HSE06 on r2SCAN geometries run on reduced-density amorphous InGaZnO4 (ρ = 5.53 g cm⁻³), O atom (bonded to 2 In and 1 Zn; 2.25 Å from the defect) at an O vacancy holding one H (charge -1; as H on metal; the missing O was bonded to 3 In and 1 Zn; nearest metals In at 1.7 Å, Zn at 2.0 Å, In at 2.5 Å, In at 2.7 Å and In at 2.8 Å) (remark: such values missed their lab check; a learned potential made the glass; it may ionize in a larger cell; metals trap two of the electrons, and in HSE06 such forms are almost never as stable as charge +1; the sign means little, as η is near 1) finished: ¹⁷O quadrupole coupling constant (C_Q) = -3.29 MHz